Computed values

crystal & symmetry & case & theory & remark & result \\
\hline
anatase TiO2 with 2 Ca for Ti and 2 O vacancies in 8 formula units & - & lowest arrangement found, stress-free, space group P-1, the ideal anatase cell's axes a ≤ b, single domain at 0 K and fixed strain & DFT-PBEsol & the same calculation in r2SCAN+rVV10 missed its lab check; the anatase cell is probably only metastable; the anatase cell is partly reconstructed & lowest principal static k-value 11.0; middle eigenvalue of the static dielectric tensor 13.4; static relative permittivity ε$_r$ (maximum principal value) 17.2 \\
free-standing (211) slab of antipolar orthorhombic (Pbca) Hf$_{0.5}$Zr$_{0.5}$O$_2$ with 5 cation layers & - & indexed on a 10.0 × 5.2 × 5.1 Å cell, Hf and Zr in alternate planes, with 4 H2O taken up on each face per 90 Å² cell & r2SCAN+rVV10 & not checked against measurements; sensitive to the arrangement of H & ⟨d$_M$–O⟩ for μ_3-O at the higher-E$_{vac}$ surface 2.14 angstrom; mean Bader charge q$_B$ of oxygen with 3 cation neighbours at the face where the vacuum level is higher -1.32 e; ⟨d$_M$–O⟩ for μ_4-O at the higher-E$_{vac}$ surface 2.17 angstrom; mean Bader charge q$_B$ of oxygen with 4 cation neighbours at the face where the vacuum level is higher -1.34 e; average bond length d of OH with 1 cation neighbor on the higher-vacuum-level side 2.10 angstrom; average Bader charge q(OH) at sites with 1 nearest-neighbour cation on the face of higher vacuum level -0.68 e \\
defect complex of an oxygen vacancy and an added chlorine atom near the a-HfO$_2$/a-In$_2$O$_3$ heterointerface & - & 2.4 Å into the amorphous In2O3 from interface 1 & HISS & one site in one model; includes a wider rearrangement of the stack; the same calculation in HSE06 missed its lab check & E(+3/+1) − E$_V$, with E$_V$ of amorphous In$_2$O$_3$ 1.57 eV \\
hydroxylated m-ZrO$_2$($\bar{1}$11), bridging OH coverage 4.5 nm⁻² & - & reaction O-H* + MoO2Cl2 → O-MoO2Cl* + HCl at a full inhibitor layer of butylphosphonic acid (bound by BuPO3H2 + OH* → PC4H10O3* + H2O; 4.5 per nm²), less one molecule per cell,, 1.33 nm² cell, gas at 10 Pa & transition-state theory on rev-vdW-DF2//r2SCAN+rVV10 & not checked against measurements; from a constrained structure, not a true saddle; the reference layer relaxed to a lower form; with estimated vibrations & k$_B$ T² d ln k/dT for the reaction from the adsorbed state at 400 °C 1.11 eV; log10 of the forward rate constant from the adsorbed state (s⁻¹) at 400 °C 4.9; log10 of the reactive sticking probability at 400 °C -10.4 \\
reaction Ti(N(CH3)2)3* → Ti(N(CH3)2)2* + N(CH3)2* on Si-terminated TiSi(210) (axes b < c < a) & - & - & harmonic transition-state theory on rev-vdW-DF2 & this method missed its lab check on barriers & log10 of the forward rate coefficient in s⁻¹ at 200 °C 4.4; log10 of the forward rate coefficient in s⁻¹ at 300 °C 6.2; log10 of the forward rate coefficient in s⁻¹ at 400 °C 7.4; common logarithm of the rate constant of the back reaction in s⁻¹ per site, at 300 °C and unit coverages 9.2 \\
amorphous GaZnO_x (Ga/Zn = 1/2) & - & O atom (bonded to 1 Ga and 2 Zn; 2.98 Å from the defect) at an O vacancy holding two H (charge +2; as one H on metal and a hydroxyl; the missing O was bonded to 2 Ga and 1 Zn; nearest metals Ga at 1.8 Å, Ga at 1.9 Å, Zn at 2.3 Å, Zn at 2.7 Å and Zn at 3.6 Å) & HSE06 on r2SCAN geometries & such values missed their lab check; a learned potential made the glass & nuclear quadrupole coupling constant C_Q of ¹⁷O 4.54 MHz \\
rhodium monosilicide & P2$_1$3 & substrate-free layer, 0.81 nm thick, parallel to the (111) plane, 12 atomic layers, unlike faces with the top one Rh-terminated and cut 0.81 Å above the next Si layer, 300 K, current along [1-21] & RPBE on rescaled r2SCAN geometries & not checked against measurements; very sensitive to the Fermi level & ballistic conductance per unit width at E − E$_F$ = -0.2 eV 2.76 G₀/nm; ballistic conductance per unit width at E − E$_F$ = -0.1 eV 3.66 G₀/nm; ballistic conductance per unit width at E − E$_F$ = +0.1 eV 1.02 G₀/nm; ballistic conductance per unit width at E − E$_F$ = +0.2 eV 0.150 G₀/nm \\
amorphous Si$_3$N$_4$ functionalized with NH$_2$ (4.3/nm²) and NH (4.3/nm²) & - & etch step (*N)3Si(NH2) + HF(g) + NH3(g) → (*N)2SiF(NH2) + *NH + NH3(g) (HF breaking the Si-N back bond, with NH3 as the proton's relay), at the Si that starts bonded to N at 1.72, N at 1.75, N at 1.77 and N at 1.77 Å, whose 1.77 Å bond breaks, 1.16 nm² cell & r2SCAN+rVV10 & one patch of a glass that a learned potential made; one site of one small amorphous model; the surface is metastable, as it has a lower form & change in zero-point energy from the adsorbed reactant to the transition state -0.03 eV; ZPE correction to the transition-state energy relative to the separated reactants 0.13 eV; zero-point contribution to the pre-reaction co-adsorption energy of the two molecules 0.16 eV \\
interfacial Mo in the Rh(111)/Si$_3$N$_4$(0001) coincidence interface (beta polymorph of Si$_3$N$_4$) & - & one solute atom per 1.56 nm², matched at 25:3 surface cells, rotated by 30°, Si3N4 strained by 2% and 2% & DFT (r2SCAN) & not checked against measurements; an idealized interface, with no sites tried inside the Si3N4 & min E$_{seg}$ vs. substitutional solute in bulk Rh (E$_{seg}$ < 0: segregation favored) -0.23 eV \\
rock-salt phase of Al$_{0.67}$Sc$_{0.33}$N containing 2.08 at.% Ti (cation basis) and 2.08 at.% C (anion basis) & - & stress-free, one quasi-random Al31Sc16TiCN47 cell & DFT-PBEsol & not checked against measurements & a-axis length 4.218 angstrom \\
TaP & I41md & free-standing 0.98 nm diameter [100] nanowire, 16 atoms per repeat, as Ta8P8, 300 K, current along the wire & RPBE on rescaled r2SCAN geometries & not checked against measurements & ballistic-limit conductance (chemical potential shift Δμ = -0.2 eV) 1.41 G₀; ballistic-limit conductance (chemical potential shift Δμ = -0.1 eV) 2.28 G₀; ballistic-limit conductance (chemical potential shift Δμ = +0.1 eV) 1.82 G₀; ballistic-limit conductance (chemical potential shift Δμ = +0.2 eV) 4.12 G₀ \\
SiCl$_2$N(C(CH$_3$)(NCH(CH$_3$)$_2$))(CH(CH$_3$)$_2$)* → SiClN(C(CH$_3$)(NCH(CH$_3$)$_2$))(CH(CH$_3$)$_2$)* + Cl* on Si-terminated NiSi$_2$(111) & - & - & RPBE//rev-vdW-DF2 & not checked against measurements & reaction energy at infinite separation of the adsorbed species -0.42 eV \\
SiO$_2$ (amorphous, 4.1 surface OH per nm²) & - & C atom (in a molecule with no bond to the surface; bonded to 3 H and C; one of 4 alike) of intact adsorbed Si(OEt)4, coverage 0.69 per nm² & HSE06 ΔSCF on r2SCAN+rVV10 geometries & its lab check passed, but had no case like this; one small patch, and a learned potential made the glass; the surface is metastable, as it has a lower form & E$_B$(C 1s) (adsorbate-free surface E$_{vac}$ = 0, calibrated to one experimental line) 290.43 eV \\
wurtzite aluminium nitride & P6$_3$mc & W$_{Al}$ & DD-RSH-CAM & - & shortest W–N separation, defect charge +3 1.86 angstrom; magnitude of the W displacement from its lattice site for defect charge +3 0.04 angstrom; shortest W–N separation, defect charge +2 1.89 angstrom; magnitude of the W displacement from its lattice site for defect charge +2 0.11 angstrom; shortest W–N separation, defect charge +1 1.97 angstrom; magnitude of the W displacement from its lattice site for defect charge +1 0.18 angstrom \\
the reaction Rh(CH2CHCH2)2* + H* → Rh(CH2CHCH2)* + CH3CHCH2* on Al/Rh-terminated RhAl(110) & - & - & harmonic transition-state theory on optB88-vdW//rev-vdW-DF2 & the same calculation in rev-vdW-DF2 missed its lab check on barriers & log10 of the forward rate coefficient in s⁻¹ per surface site at 200 °C, for unit coverages of the reactants 5.2; log10 of the forward rate coefficient in s⁻¹ per surface site at 300 °C, for unit coverages of the reactants 6.7; log10 of the forward rate coefficient in s⁻¹ per surface site at 400 °C, for unit coverages of the reactants 7.8; common logarithm of the rate constant of the back reaction in s⁻¹ per site, at 300 °C and unit coverages 6.9 \\
fluorinated α-Al2O3(0001), with 15.3 F per nm² & - & ligand transfer F* + BBr3 → Br* + BFBr2, which hands Br to a top Al atom (originally bonded to 3 O and 3 F), 1.37 nm² cell & r2SCAN+rVV10 & this method missed its lab check on barriers; a surface atom is also pulled from its site & barrier height measured from the adsorbed state 2.74 eV; transition-state energy relative to the separated reactants 2.41 eV; reverse barrier from the adsorbed products 0.70 eV; effective barrier including desorption, defined as the largest rise from any state to a later state 2.74 eV \\
gaseous SiH3(OCH2CF3) & - & name: (2,2,2-trifluoroethoxy)silane & binary-encounter-Bethe (BEB) theory on Hartree-Fock orbitals with an ωB97M-V threshold & not checked against measurements & 100 eV total electron ionisation (EI) cross-section 11.1 Å²; 200 eV total electron ionisation (EI) cross-section 9.69 Å²; 500 eV total electron ionisation (EI) cross-section 6.14 Å²; 1000 eV total electron ionisation (EI) cross-section 3.84 Å² \\
porous organosilicate glass (SiCOH) with two methyl groups to three Si (modelled as Si27C18O45H54) & - & reaction Si-O + H2 → Si-H + H-O of one molecule with one Si-O bond, at one 1.62 Å bond picked for a low transition state, with the attacked Si bonded to 3 O and 1 C, and the leaving O to 2 Si at an angle of 136° to the bond & r2SCAN+rVV10 & barely checked against measurements; the glass is a bond-switching model; probably about 0.2 eV too low, to judge by coupled cluster on molecules & transition-state energy relative to the gas-phase molecule and pristine glass 2.50 eV; activation barrier ΔE‡ referenced to the molecule's most stable precursor state at the bond 2.60 eV \\
layer of surface-bound NH on (131)-oriented C54-TiSi$_2$ with silicon–titanium termination (unit cell with a < b < c) & - & 1.11 nm² cell & RPBE//rev-vdW-DF2 & not checked against measurements; the surface itself rearranges; at best metastable in rev-vdW-DF2; a forced packing, past saturation & ΔE$_f$ per adsorbate at 17.2 nm^-2 vs. NH$_3$(g) and H$_2$(g), mean 0.27 eV \\
AlF$_3$ adsorbed on the Mo(111) surface & - & - & detailed balance with unit sticking on rev-vdW-DF2 & this method missed its lab check on binding energies & common logarithm of the desorption rate coefficient k$_{des}$ in s⁻¹ at 200 °C -16.8; common logarithm of the desorption rate coefficient k$_{des}$ in s⁻¹ at 300 °C -10.9; common logarithm of the desorption rate coefficient k$_{des}$ in s⁻¹ at 400 °C -6.8 \\
4H-carborundum & P6$_3$mc & Tc$_{Si}$, in its lowest form at each charge & hybrid DFT (HSE06) & not checked against measurements & ε(+1/0) − E$_v$ 1.62 eV; ∂(ε(+1/0) − E$_{VBM}$)/∂P 6 meV/GPa; pressure coefficient of E$_C$ − ε(+1/0) -4 meV/GPa \\
Ru(acac)(CO)$_2$ on Ru(10$\bar{1}$5) & - & acac: acetylacetonate & optB88-vdW//rev-vdW-DF2 & the same calculation in rev-vdW-DF2 missed its lab check; some starts fell apart, so it may be short-lived & E$_f$ (vs. Ru(s), CH$_4$(g), H$_2$O(g), H$_2$(g)) 4.96 eV \\
(2×1)-reconstructed Si(100) surface with one H per dimer atom, of which 3.4 per nm² are then replaced with Cl & - & recoil ejection of Cl from the surface, kick along the outward normal to the Cl atom, which has 1 Cl-Si bond to the surface and is outermost, 1.18 nm² cell at 0 K, one trajectory after a recoil of 5.028 eV & r2SCAN molecular dynamics & - & outward normal displacement of Cl at t = 10.18 fs 0.51 angstrom; outward normal displacement of Cl at t = 22.56 fs 1.04 angstrom; outward normal displacement of Cl at t = 37.96 fs 1.56 angstrom; outward normal displacement of Cl at t = 55.56 fs 2.02 angstrom; outward normal displacement of Cl at t = 79.76 fs 2.51 angstrom \\
gas-phase dissociation GeF4(PMe3) → GeF3(PMe3) + F & - & - & r2SCAN-D4//ωB97X-D3(BJ) & not checked against measurements & BDE at 0 K 5.13 eV \\
gaseous ZrClBr⁻ & - & doublet, anion of: bromochlorozirconium & r2SCAN-D4//ωB97X-D3(BJ) & a ground state's spin is unsure & quartet-state electronic energy with respect to the doublet state 0.03 eV \\
gas-phase dissociation MoCl4(PMe3)⁺ → MoCl3(PMe3)⁺ + Cl & - & - & ωB97M-V//ωB97X-D3(BJ) & not checked against measurements & ΔE$_{diss}$(0 K) 1.78 eV \\
Ni/Si-terminated NiSi(111) with one Si atom 4.9 Å below the surface replaced by Nb & - & axes b < a < c & RPBE on rescaled rev-vdW-DF2 geometries & the same calculation in rev-vdW-DF2 missed its lab check on pure metals & E$_f$(Nb_Si) with respect to solid Nb and Si 1.55 eV \\
gaseous ZrCl(OH)2 & - & name: chlorodihydroxozirconium & binary-encounter-Bethe (BEB) theory on Hartree-Fock orbitals with an ωB97M-V threshold & not checked against measurements; Hartree-Fock's electronic state may differ from DFT's & peak electron-impact total ionization cross section (TICS) 11.0 Å²; energy of the electron-impact ionisation cross-section maximum 78 eV \\
protonolysis reaction NbF$_5$ + CH$_3$CH(CH$_3$)OH → Nb(CH$_3$CH(CH$_3$)O)F$_4$ + HF in the gas phase & - & - & CCSD(T)//ωB97X-D3(BJ) & the same calculation in ωB97M-V missed its lab check on activation energies; the saddle lies below the separated products; its basis overbinds saddles with such heavy atoms, so the barrier is probably too low & enthalpic barrier at 298 K from infinitely separated reactants along the singlet reaction path -17.9 kJ mol⁻¹ \\
C adsorbed on free-standing single-layer h-BN & - & - & rev-vdW-DF2 & not checked against measurements & binding energy of the free neutral atom to the sheet (positive if bound) 1.17 eV \\
φ-AgIn2 & I4/mcm & - & TASK & not checked against measurements & Sharvin conductance per unit area through the (001) plane 0.793 ×10¹⁵ S/m²; Sharvin conductance per unit area through the (100) plane 0.799 ×10¹⁵ S/m²; Sharvin conductance per unit area through the (110) plane 0.737 ×10¹⁵ S/m²; Sharvin conductance per unit area through the (101) plane 0.765 ×10¹⁵ S/m²; Sharvin conductance per unit area through the (111) plane 0.782 ×10¹⁵ S/m²; average Sharvin conductance per unit area over all plane orientations 0.778 ×10¹⁵ S/m² \\
the gas-phase reaction Al(CH3CH(CH2)CH3)2(CH2CHCH2) → Al(CH3CH(CH2)CH3)(CH2CHCH2)(CH3CHCH2) + CH3 & - & - & ωB97M-V//PBE0-D3(BJ) & not checked against measurements & enthalpy of reaction at 298 K 326.8 kJ mol⁻¹ \\